Computed values

1. quartz (SiO2) [P3_221, #154], Al-N pair (Al_Si–N_O), lowest-energy configuration for each charge state: HSE06 hybrid DFT (remark: the pair may not be bound; the supercell may bias an open shell's anisotropy; not checked against measurements) formation energy relative to the unstrained crystal at -1.5% hydrostatic volume strain, charge -1, Fermi energy at the valence band edge 40 meV, formation energy relative to the unstrained crystal at +1.5% hydrostatic volume strain, charge -1, Fermi energy at the valence band edge -41 meV, E_form(ε_biax = -2%) − E_form(ε_biax = 0), (001) plane, q = -1, E_F = E_V 115 meV, E_form(ε_biax = +2%) − E_form(ε_biax = 0), (001) plane, q = -1, E_F = E_V -130 meV, formation enthalpy change of the defect in charge state -1 with uniaxial loading along [100] to -1% strain, preferred orientation, Fermi energy at the valence-band edge 11 meV, formation enthalpy change of the defect in charge state -1 with uniaxial loading along [100] to +1% strain, preferred orientation, Fermi energy at the valence-band edge -56 meV